* monoclinic HfO2, Hf-site Ir (Ir_Hf), N↑ − N↓ equivalent to 0 μB at q = +1 and 1 μB at q = 0: HSE06 (remark: the spin is unsure; a lower electronic state was found; the host also self-traps holes; such energies were too low in their lab check) vertical emission energy if radiative (hole capture at charge 0) 0.29 eV, vertical photoionization energy (hole release from charge +1) 3.12 eV